1. diamond cubic Si (space group Fd-3m), In on Si's site next to a vacancy of Si, net spin 1 μB at charge 0 and 2 μB at charge -1: HISS (remark: it has rearranged away from the named sites; the spin is unsure; such values missed their lab check) vertical emission energy if radiative (electron capture at charge 0) 0.68 eV, vertical photoionization energy (electron release from charge -1) 0.78 eV, vertical emission energy if radiative (hole capture at charge -1) 0.64 eV, vertical photoionization energy (hole release from charge 0) 0.73 eV
2. baddeleyite-type HfO2, point defect Ir_Hf, spin magnetic moments of 1 and 0 μB in charge states -2 and -3, respectively: HISS (remark: one charge is never the lowest (negative U); the host also self-traps holes; such values missed their lab check) vertical emission energy if radiative (hole capture at charge -3) 3.94 eV, vertical photoionization energy (hole release from charge -2) 6.14 eV
3. wurtzite GaN, point defect Pd_Ga, spin magnetic moments of 2 and 3 μB in charge states +1 and 0, respectively: HISS (remark: such values missed their lab check) vertical emission energy if radiative (electron capture at charge +1) 2.83 eV, vertical photoionization energy (electron release from charge 0) 3.90 eV, vertical emission energy if radiative (hole capture at charge 0) 0.15 eV, vertical photoionization energy (hole release from charge +1) 1.23 eV
4. β-Si3N4, point defect N_Si, spin magnetic moments of 0 and 1 μB in charge states +1 and 0, respectively: HSE06 hybrid DFT (remark: such energies were too low in their lab check) vertical emission energy if radiative (electron capture at charge +1) 2.04 eV, vertical photoionization energy (electron release from charge 0) 5.65 eV, vertical emission energy if radiative (hole capture at charge 0) 0.11 eV, vertical photoionization energy (hole release from charge +1) 3.72 eV
5. α-Al2O3 (space group R-3c), interstitial C, net spin 1 μB at charge +1 and 0 μB at charge 0, in a metastable form at charge 0: DD-r2SCAN (remark: one charge is never the lowest (negative U); such values missed their lab check) vertical emission energy if radiative (electron capture at charge +1) 1.50 eV, vertical photoionization energy (electron release from charge 0) 7.10 eV, vertical emission energy if radiative (hole capture at charge 0) 3.05 eV, vertical photoionization energy (hole release from charge +1) 8.65 eV
6. monoclinic ZrO2 (space group P21/c), Re on Zr's site, net spin 2 μB at charge +1 and 3 μB at charge 0: HSE06 hybrid DFT (remark: a lower electronic state was found; such energies were too low in their lab check) vertical emission energy if radiative (electron capture at charge +1) 0.67 eV, vertical photoionization energy (electron release from charge 0) 3.72 eV
7. 4H-SiC, point defect Os_Si, cubic-like Si lattice site (k), N↑ − N↓ = 1 at charge +1 and 0 at charge 0 (moments in μB), local-minimum but not lowest-energy structure at charge 0: r2SCAN meta-GGA (remark: such energies were too low in their lab check) vertical emission energy if radiative (electron capture at charge +1) 1.55 eV, vertical photoionization energy (electron release from charge 0) 2.01 eV, vertical emission energy if radiative (hole capture at charge 0) 0.60 eV, vertical photoionization energy (hole release from charge +1) 1.05 eV
8. beta-Ga2O3 (space group C2/m), Te on O's site, on the O site with 3 Ga neighbours at a mean 1.91 Å, net spin 0 μB at charge +2 and 1 μB at charge +1: HISS (remark: a lower electronic state was found; one charge is never the lowest (negative U); the host also self-traps holes; such values missed their lab check) vertical emission energy if radiative (hole capture at charge +1) 0.85 eV, vertical photoionization energy (hole release from charge +2) 4.99 eV
9. quartz (SiO2) (space group P3221), point defect Na_i, spin magnetic moments of 1 and 0 μB in charge states 0 and -1, respectively, metastable in charge state 0: DD-r2SCAN (remark: one charge is never the lowest (negative U); such values missed their lab check) vertical emission energy if radiative (electron capture at charge 0) 0.71 eV, vertical photoionization energy (electron release from charge -1) 6.19 eV, vertical emission energy if radiative (hole capture at charge -1) 4.39 eV, vertical photoionization energy (hole release from charge 0) 9.87 eV